Calculated properties

compound  space group  functional  bulk modulus B_0 [GPa]
BaNiTeO6  P312  r2SCAN+U  106
Cu2Ba2O3  C2/m  r2SCAN meta-GGA  52
Pt2SrAs2  P2_1/c  r2SCAN+rVV10  112
BaSn(BO3)2  R-3  r2SCAN meta-GGA  108
Pd4Zn9  I-42m  r2SCAN meta-GGA  126
Dy2O2(CO3)  Cmcm  r2SCAN meta-GGA  146
La2PbSi2  Cmmm  r2SCAN+rVV10  67
SrP  P-62m  r2SCAN meta-GGA  48
ZrTiCo  Imma  DFT (PBEsol)  152
In4PtLa  Cmcm  r2SCAN meta-GGA  77
NiErSi3  Cmmm  r2SCAN meta-GGA  133
D022 Ni3V  -  r2SCAN meta-GGA  241
Ba2CuTeO6  I4/mmm  r2SCAN+U  121
divanadium trisulfate  P2_1/c  r2SCAN+U  59
Ba(OH)2  P21/c  r2SCAN+rVV10  52
TlPt3As  P4mm  r2SCAN meta-GGA  136
InAu2Mg7  P4/mmm  r2SCAN+rVV10  51
Cd3O2S  Cc  r2SCAN meta-GGA  88
zinc silicon diarsenide  P-4m2  r2SCAN+rVV10  80
BiPd2Ba  Pmmn  r2SCAN+rVV10  49
Sc5AsSe4  Immm  r2SCAN meta-GGA  88
Cd2Sn2Sb3P  C2  r2SCAN meta-GGA  47
SnCrCuS4  P4_122  r2SCAN meta-GGA  88
W2CaB6  Immm  r2SCAN meta-GGA  237
MnMgAg2O4  P2/c  r2SCAN meta-GGA  143
Pt3Sc2Ca  P4/mmm  r2SCAN meta-GGA  111
HoCrTeO6  P-31c  r2SCAN+U  168
Cu2LiSe2  P-3m1  r2SCAN meta-GGA  51
YNi2Ge2  I4/mmm  r2SCAN+rVV10  133
ScGaO3  Pnma  r2SCAN meta-GGA  209
Mo3Ti5  R-3m  r2SCAN meta-GGA  154
β-ruthenium tetraphosphide  -  r2SCAN meta-GGA  157